Calculated properties

(11-20) SrCdF4 surface [R-3m], t_film = 4.0 Å
functional: HSE06@PBE
EA: 2.31 eV

(11-20) InGaAlSb3 surface [P3m1], t_film = 4.4 Å
functional: PBEsol
EA: 3.82 eV

(11-20) CdInAlO4 surface [R3m], t_film = 5.0 Å
functional: PBE
EA: 4.68 eV

Hf3ZrS8 [P-3m1], two-dimensional crystal, 2L
functional: LDA
EA: 5.64 eV

CdHgS2 [P3m1], (11-20) surface, 4.2 Å film
functional: PW91
EA: 4.00 eV

In2TeSe [R3m], two-dimensional crystal, 2L
functional: r²SCAN+D3(BJ)
remark: doubtful
EA: 4.15 eV

ZrO2 [P42/nmc], (100) surface, 10.8 Å film
functional: PBEsol
EA: 2.37 eV
experiment: ZrO2 (phase not stated): electron affinity = 2.07 eV

TiO2(B) [C2/m], (100) surface, 11.5 Å film
functional: r2SCAN
EA: 4.61 eV
experiment: TiO2 (phase not stated): electron affinity = 4.2 eV (approximate, solar cell photoanode)

(100) B3Al2As5 surface [C2], t_film = 4.1 Å
functional: PBEsol
EA: 4.18 eV

Sn2GeSSe5 [Cm], two-dimensional crystal, 1 monolayer
functional: r²SCAN+D3(BJ)
remark: doubtful
EA: 5.49 eV

Pb4S3O, two-dimensional crystal
functional: SCAN
EA: 2.96 eV

(100) orthorhombic YAlO3 surface, t_film = 10.7 Å
functional: PW91
EA: 2.65 eV